DFT results

[r2SCAN+rVV10] OSG (SiCOH) with a Si-CH2-Si to Si-O-Si ratio of 1:3 (Si32C16O48H32 cell), one N2 molecule, at one cell's bottleneck, in a ring of 7 Si and 7 O atoms, centred 2.47 Å from the nearest atom of the undisturbed glass, closest contact N to O 2.69 Å (remark: the glass is a bond-switching model): length of the activated jump = 5.8 angstrom, maximum net displacement of a glass atom in the jump over the barrier = 0.5 angstrom, saddle-point energy of that single hop relative to its higher-energy endpoint (lower-precision settings) = 0.56 eV, activation energy for that single hop out of the deeper well (coarser computational settings) = 0.65 eV
[PBE0-D3(BJ)//ωB97X-D3(BJ)] gaseous IrHF2⁺, quartet, cation of: difluorohydridoiridium (remark: the doublet is spin-contaminated, so the true gap may differ much): electronic energy difference E(doublet) − E(quartet) = 0.40 eV
[PBEsol] a 5-atom Mn cluster on α-cristobalite SiO2(101) with 4.9 single silanols per nm², unreacted with the surface (remark: the same calculation in r2SCAN+rVV10 missed its lab check; rests on an intact structure that is metastable against reacting with the surface; its magnetic state differs between methods; the flat form isn't level): energy of the heaped or upright form less the flat-lying form = -1.24 eV
[r2SCAN+rVV10] polar o-ZrO2 with 6.25% of the cations replaced by Y, placed by filling adjacent cation planes normal to its b axis in turn, and 1.56% of the O sites vacant for compensation, stress-free, Zr30Y2O63 cell, single domain, axis 1 the long one and 3 along the polarization as counted from fluorite: piezoelectric tensor component e33 at fixed internal coordinates = 0.60 C/m2, internal-strain term of e33 = -2.33 C/m2, elastic constant C33 without internal-strain relaxation = 415 GPa
[HISS] O interstitial in amorphous In-Ga-O (In:Ga = 3:1), at a site where it rests at charge 0 as a peroxide ion, with O bonded to In at 2.16 Å, In at 2.25 Å, In at 2.45 Å, and O bonded to Ga at 2.01 Å, In at 2.10 Å (remark: a learned potential made the glass; not checked against measurements, and a related check on crystals missed; one site in one model): transition level ε(0/2-) measured down from the CBM = 0.98 eV, transition level ε(0/2-) measured from the VBM = 2.16 eV
[RPBE on rescaled rev-vdW-DF2 geometries] Si-terminated tetragonal WSi2(112) surface with one Si atom at 0.5 Å depth replaced by I, I relaxes off the site (remark: the same calculation in rev-vdW-DF2 missed its lab check on pure metals): substitutional formation energy E_f (μ_I from gaseous HI minus 1/2 H2, μ_Si from bulk solid Si) = -0.16 eV, impurity segregation energy, E(this site) − E(same site type 4.4 Å deep) = -4.99 eV
[r2SCAN + spin-orbit coupling + Boltzmann transport with a constant mean free path] strontium palladium silicide SrPdSi in #198, r2SCAN structure (remark: the same calculation in r2SCAN missed its lab check): low-field Hall coefficient R_0 at T = 295 K = 11.5 ×10⁻¹⁰ m³/C
[r2SCAN+rVV10] clean (110) surface of molybdenum, reaction MoCl5 → MoCl4* + Cl* at a full inhibitor layer of 3-hexyne (bound by hexyne → C6H9* + ½ H2; 3.3 per nm²), less one molecule per cell,, 1.54 nm² cell (remark: not checked against measurements; other bonds change too): adsorbed-product state energy with respect to the isolated reactants = -5.47 eV